{"formula": "m-ZrO₂", "case": "Al_Zr-La_Zr, charge -1, spin 1/2, about C1 symmetry, nucleus: Zr with 7 O at 2.08 to 2.22 Å, 3.1 Å from the atom with the most spin", "xc": "DD-PBE0 on HSE06 geometries", "remark": "this charge is never the stable one; the isotropic part lacks core polarization", "Zr-91 spin-dipolar hyperfine constant A_dip (A∥ = A_iso + 2A_dip) [MHz]": 0.25}
{"formula": "HfZrO4", "sg": "Pc", "case": "Sr on Hf's site next to W on Hf's site, polar orthorhombic phase, Hf and Zr in alternate (001) planes, charge -2, spin 1, about C1 symmetry, nucleus: Zr with 7 O at 2.04 to 2.25 Å, 3.43 Å from the atom with the most spin", "xc": "r²SCAN on HSE06 geometries", "remark": "hardly checked against measurements for such a metal; the isotropic part lacks core polarization; in a test radical the isotropic part was over 25% off the all-electron value", "Zr-91 spin-dipolar hyperfine constant A_dip (A∥ = A_iso + 2A_dip) [MHz]": 0.27}